Simulation summary

DFT (r2SCAN) run on O-deficient site (V_O) with added N close to the a-HfO2/a-In3GaZn2O8 interface, 0.5 Å into the a-In3GaZn2O8 from interface 2 (remark: one site in one model; the glass itself may hold the carrier; includes a wider rearrangement of the stack; the same calculation in HSE06 missed its lab check) finished: (+4/+1) charge transition level above the a-In3GaZn2O8 VBM = 0.55 eV